Computed values

amorphous SiO₂ with 4.1 OH per 100 Å² of surface, tetrakis(dimethylamido)hafnium adsorbed on a full inhibitor layer of butyl(dimethylamino)dimethylsilane (bound by SiMe2(nBu)(NMe2) + H* → SiC6H15* + C2H7N; 2.1 per nm²), 1.45 nm² supercell, gas pressure 10 Pa by transition-state theory on ωB97M-V//r2SCAN+rVV10 (remark: not checked against measurements; one patch of a glass that a learned potential made; the slab has a lower form; with estimated vibrations) => log10 of the equilibrium fractional coverage by the intact molecule at 250 °C, ignoring reactions -7.2
amorphous Si₃N₄ surface with 4.3 NH₂ nm⁻² and 4.3 NH nm⁻², H2 adsorbed on a full inhibitor layer of methanesulfonic acid (bound by MeSO3H + NH2* → CH3SO3* + NH3; 3.4 per nm²), 1.16 nm² supercell, gas pressure 10 Pa by transition-state theory on HSE06-D3(BJ)//r2SCAN+rVV10 (remark: r2SCAN+rVV10 missed its lab check on layers' densities and losses; one patch of a glass that a learned potential made; the slab has a lower form) => log10 of the equilibrium fractional coverage by the intact molecule at 250 °C, ignoring reactions -7.5
bare Ru(0001), trimethylaluminium adsorbed, 1.01 nm² cell, gas at 10 Pa by transition-state theory on optB88-vdW//r2SCAN+rVV10 (remark: not checked against measurements) => log10 of the equilibrium fractional coverage by the intact molecule at 250 °C, ignoring reactions 0.0
amorphous HfO₂ with 6.7 OH per 100 Å² of surface, H2O adsorbed on a full inhibitor layer of hexamethyldisilazane (bound by SiMe3(NHSiMe3) + H* → SiC3H9* + SiC3H11N; 2.5 per nm²), 1.19 nm² supercell, gas pressure 10 Pa by transition-state theory on optB88-vdW//r2SCAN+rVV10 (remark: r2SCAN+rVV10 missed its lab check on layers' densities and losses; one patch of a glass that a learned potential made) => log10 of the equilibrium fractional coverage by the intact molecule at 250 °C, ignoring reactions -3.7